| formula | symmetry | system | functional | result |
|---|---|---|---|---|
| In2Ga2Al3As7 | R3m | - | r2SCAN | cell parameter a 4.098 Å; lattice parameter c 70.41 Å; crystallographic density Dx 4.741 g/cm^3; mean NN distance 2.476 Å |
| Rh4Cr | No. 87 | - | r2SCAN | cell parameter a 5.996 Å; lattice parameter c 3.812 Å; crystallographic density Dx 11.24 g/cm^3; mean NN distance 2.673 Å |
| Ga7AlSe5S3 | P3m1 | at 3 GPa | HSE06+D3 | cell parameter a 3.636 Å; lattice parameter c 30.63 Å; crystallographic density Dx 4.763 g/cm^3; mean NN distance 2.384 Å; distance from sulfur to the closest atom in its first coordination shell 2.333 Å; longest S–neighbour distance in the first coordination sphere 2.340 Å |
| AgGe2As3 | No. 9 | - | r2SCAN | cell parameter a 7.021 Å; lattice parameter b 12.29 Å; lattice parameter c 6.982 Å; crystallographic density Dx 5.537 g/cm^3; mean NN distance 2.448 Å; conventional unit-cell parameter β 108.0 deg |